- the reaction CH3C(O)2CHCO* → CH3C(CH)(O)O* + CO* on Ir(100): RPBE//rev-vdW-DF2 transition-state energy relative to the adsorbed reactant 0.43 eV
- reaction SiCl4* → SiCl3* + Cl* on Ni-terminated δ-Ni2Si(100) (b < a < c) with 22.9 Ni per nm² preadsorbed, 1.05 nm² cell: optB88-vdW//rev-vdW-DF2 (remark: the same calculation in rev-vdW-DF2 missed its lab check on clean surfaces' barriers; the saddle is mainly another motion than the bond's breaking; further bonds break past the saddle) transition-state energy relative to the adsorbed reactant 0.10 eV, apparent activation barrier, referenced to the gas-phase reactant -0.89 eV
- SiH3N(CH3)2* → N(CH3)2* + SiH3* on silicon-terminated tetragonal MoSi2(112) with 2.4 preadsorbed (CH3)3CN/nm², 1.65 nm² cell: r2SCAN+rVV10//rev-vdW-DF2 (remark: the same calculation in rev-vdW-DF2 missed its lab check on clean surfaces' barriers; DFT didn't follow the whole path) transition-state energy relative to the adsorbed reactant 1.13 eV, apparent activation barrier, referenced to the gas-phase reactant 0.74 eV
- Mo((CH3)3CN)2(N(CH3)2)2* → Mo((CH3)3CN)2(N(CH3)2)* + N(CH3)2* step on Mo(321) with a preadsorbed CO layer of 5.4 nm⁻², 1.67 nm² cell: optB88-vdW//rev-vdW-DF2 (remark: the same calculation in rev-vdW-DF2 missed its lab check on clean surfaces' barriers; the barrier may be far too high, as the path may not begin at the reactant's lowest pose) transition-state energy relative to the adsorbed reactant 0.67 eV, apparent activation barrier, referenced to the gas-phase reactant -2.85 eV, transition-state energy relative to that on the clean surface, both referenced to the gas phase 1.53 eV
- Al(acac)Cl2* → AlCl2* + acac* on the Al-terminated NiAl(100) surface, acac: acetylacetonate: RPBE//rev-vdW-DF2 (remark: an adsorbate has partly split; DFT didn't follow the whole path) transition-state energy relative to the adsorbed reactant 0.58 eV
- reaction Ir(CO)2* → Ir(CO)* + CO* on Si-terminated IrSi(011) (axes b < a < c) precovered with 15.3 Si per nm², 1.57 nm² cell: RPBE//rev-vdW-DF2 (remark: the surface itself rearranges; the layer rearranges into a lower form than its reference; an adsorbed state may be short-lived; the barrier may be too high, as the path starts above the reactants' lowest state; the layer is metastable) transition-state energy relative to the adsorbed reactant 0.99 eV, reverse reaction barrier with respect to separately adsorbed products 0.26 eV
- dissociation of adsorbed PtF into adsorbed Pt and F on Pt(111): rev-vdW-DF2 (remark: this method missed its lab check) transition-state energy relative to the adsorbed reactant 1.09 eV
- SiF* → F* + Si* on Co/Si-terminated CoSi2(110): rev-vdW-DF2 (remark: this method missed its lab check) transition-state energy relative to the adsorbed reactant 1.44 eV